compound & space group & system & theory & defect formation energy [eV] \\
\hline
Na3CuAg2As2 & C2/m & neutral silver monovacancy, silver chemical potential at its upper limit & DFT (r2SCAN) & 0.9 \\